Calculated properties

Within r2SCAN meta-GGA, Ni2CdTeO6 in R3 is found to have a Curie transition temperature of 104 K, a mean-field estimate of the ordering temperature of 167 K, a paramagnetic Curie temperature θp of -178 K and a magnon bandwidth W of 45 meV.
Within r2SCAN meta-GGA, GaAuCr4C2 in P-6m2 is found to have an electric field gradient Vzz at C of -0.03 ×10²¹ V/m².
Within HSE06 hybrid DFT, a boron-site vacancy (VB) in InAg2BSe4 in I-4 is found to have a (2-/-) level relative to the valence band maximum of 1.07 eV and a (2-/-) level's depth below the conduction band minimum of 0.44 eV.
Within r2SCAN + SOC, FeRu2Si in P4/mmm is found to have an orbital moment per Fe atom (M ∥ a) of 0.057 μB.
Within r2SCAN+rVV10, trigonal Se in P3121 is found to have a root-mean-square displacement of Se along one axis at 298 K of 0.143 Å.
Al4PtCaGe2 in R-3m was studied in r2SCAN meta-GGA, where its electric field gradient Vzz at Pt equals -18.6 ×10²¹ V/m² and its asymmetry parameter of the electric field gradient at Pt equals 0.00.
Within r2SCAN meta-GGA, GaPO3S in P1 (temp. 300 K) is found to have an a-axis lattice thermal conductivity of a single 100 nm grain of 4.7 W/m·K, an intragrain lattice thermal conductivity along b for a grain size of 100 nm of 4.9 W/m·K and a phonon thermal conductivity in the c direction inside one 100 nm grain of 6.8 W/m·K.
Within r2SCAN + SOC, ZnGdSbO in P4/nmm is found to have a magnetocrystalline anisotropy coefficient of -0.13 MJ/m³ and a magnetocrystalline anisotropy energy of -0.064 meV per magnetic atom.
HgRbTe in Imm2 was studied in r2SCAN+rVV10, where its electric field gradient Vzz at Hg equals -9.30 ×10²¹ V/m², its asymmetry parameter of the electric field gradient at Hg equals 0.10, its absolute value of eQV_zz/h at the mercury nucleus equals 87.0 MHz and its highest pure quadrupole resonance frequency of mercury equals 43.6 MHz.
Within HSE06 + SOC, NaZn4As3 in R-3m is found to have an undoped Seebeck coefficient at room temperature of -246 uV/K.
The 197Au Mössbauer spectrum of Au2CuHf in Pmmn was studied in r2SCAN meta-GGA, where its ΔEQ(Au) equals 0.99 mm/s, its electric field gradient Vzz at Au equals 9.33 ×10²¹ V/m² and its asymmetry parameter of the electric field gradient at Au equals 0.16.
Cu2ICl3 in Pm was studied in r2SCAN+rVV10 shifted to the HSE06 gap, where its direct absorption coefficient at 589 nm equals 47 per μm.